* cubic calcium fluoride in Fm-3m, No. 225, biaxially strained by -1.5% in the (001) plane, cell otherwise fixed: DFT (PBEsol) effective mass of electrons 0.55 m0
* Cu2O in Pn-3m, at 4 GPa: r2SCAN meta-GGA effective mass of electrons 0.93 m0 [experiment: Cu2O (Pn-3m) at ambient pressure: electron mass 1 m_e]
* tetragonal Ga2AlN3 in I-4m2, No. 119, keeping the In2AlN3 lattice: optB86b-vdW effective mass of electrons 0.10 m0
* 3C-SiC in F-43m, -2.4% biaxial strain in the (001) plane: GFN1-xTB (tight binding) effective mass of electrons 0.43 m0 [experiment: unstrained SiC (zincblende, F-43m): electron mass 0.31 m_e]
* rhombohedral ZrSiC2 in R3m, No. 160, +2.25% strain along [0001], no Poisson relaxation: DFT (PBEsol) effective mass of electrons 0.49 m0
* orthorhombic indium(I) iodide in Cmcm, No. 63, P = 3 GPa: DFT-LDA effective mass of electrons 0.13 m0
* rock-salt magnesium selenide: DFT (PBEsol) effective mass of electrons 0.28 m0
* trigonal InGaN2 in P3m1, No. 156: DFT (PBE) effective mass of electrons 0.06 m0
* B1 barium oxide: DFT-LDA effective mass of electrons 0.48 m0 [experiment: BaO (phase not stated): electron mass 0.59 m_e (600 K, Hall mobility)]
* trigonal BeZnS2 in P3m1, No. 156: DFT-LDA (remark: doubtful) effective mass of electrons 0.42 m0
* MgHg2S3 in I-4m2: DFT (PBE) effective mass of electrons 0.07 m0
* 2H-SnS2 in P-3m1, +1% biaxial strain in the (0001) plane, other dimensions held: PBE+D3(BJ) effective mass of electrons 0.40 m0
* dolomite CaMgC2O6, biaxially strained by -3% in the (0001) plane, cell otherwise fixed: r2SCAN meta-GGA (remark: doubtful) effective mass of electrons 2.26 m0
* zinc-blende cadmium telluride in F-43m, No. 216, biaxial ε_∥ = +1%, (001) plane: WC effective mass of electrons 0.05 m0 [experiment: unstrained CdTe (F-43m): electron mass 0.11 m_e (density-of-states)]
* orthorhombic MgZnSSe in Pmm2, No. 25, biaxially strained by +2.4% in the (010) plane, cell otherwise fixed: PW91 effective mass of electrons 0.17 m0
* tetragonal CdAlGaS4 in I-4, No. 82: DFT (PBEsol) effective mass of electrons 0.23 m0
* tetragonal AlBN2 in P-4m2, No. 115: DFT-LDA effective mass of electrons 0.42 m0
* zinc-blende InP in F-43m: DFT (PBEsol) effective mass of electrons 0.05 m0 [experiment: electron mass 0.077 m_e (at Γ)]
* tetragonal AlB2N2P in I-4m2, No. 119: DFT (PBE) effective mass of electrons 0.35 m0
* CdZnTe2 in P-4m2: DFT (PBE) effective mass of electrons 0.06 m0
* normal spinel Mg2SnO4 in Fd-3m: mBJ effective mass of electrons 0.40 m0
* frankdicksonite (barium fluoride), +3% [110] uniaxial strain: DFT (PBE) effective mass of electrons 0.48 m0
* ScAgSe2 in P-3m1, +1.5% biaxial strain in the (0001) plane: AM05 effective mass of electrons 0.51 m0
* trigonal BeCdSSe in P3m1, No. 156: optB86b-vdW effective mass of electrons 0.15 m0